{"formula": "Au2TaF3", "sg": "C2/c", "xc": "DFT (r2SCAN)", "D_calc [g/cc]": 10.75, "energy above the convex hull of competing phases [meV per atom]": 63, "cohesion energy [eV atom⁻¹]": 4.94, "density of states at the Fermi level [per eV per atom]": 0.14}
{"formula": "NiGaTe2", "sg": "P3m1", "xc": "r2SCAN+rVV10", "D_calc [g/cc]": 6.56, "energy above the convex hull of competing phases [meV per atom]": 27, "cohesion energy [eV atom⁻¹]": 3.54, "density of states at the Fermi level [per eV per atom]": 0.27}